First-principles data

- beta-Ga2O3 in C2/m, C on O's site next to Fe on Ga's site, charge +1, spin 2, on the Ga site with 6 O at a mean 2.00 Å and the O site with 3 Ga at a mean 1.87 Å, about Cs symmetry: DD-PBE0 on HSE06 geometries (remark: may be spin-contaminated) net unpaired spin on all carbon atoms combined -0.42 electrons, net unpaired spin on all iron atoms combined 4.04 electrons, net unpaired spin on all gallium atoms combined 0.01 electrons, net unpaired spin on all oxygen atoms combined 0.37 electrons
- 4H-silicon carbide in P6₃mc, Ir_{Si}, at the h site of the Si sublattice in 4H, -1 charge state, total spin 1, near-Cs symmetry: DD-PBE0 on HSE06 geometries (remark: the ground state is unsure) net unpaired spin on all carbon atoms combined 0.78 electrons, net unpaired spin on all iridium atoms combined 0.78 electrons, net unpaired spin on all silicon atoms combined 0.44 electrons